Computed values

Within MACE-MPA-0 (machine-learned potential), ZnCd₂MgS₄ [P3m1] (P3m1-type order, 10% pairs of dissimilar atoms) is found to have an average volume per atom of 24.0 A^3/atom.

ordered W₀.₅Mo₀.₅O₃ [P2₁] (ε_biax = -1% in the (001) plane) was studied in DFT (PBEsol), where its E(ε) − E(0) equals 0.336 meV atom⁻¹ and its average in-plane stress (tensile positive) equals -0.400 GPa.

CdPTe₃ [R3̄] was studied in HSE03, where its calculated minimum vertical band gap equals 1.048 eV.

Within PBE+U, V₃Ba₄KO₁₂ [Im3̄m] is found to have an E_form of -2.67 eV atom⁻¹.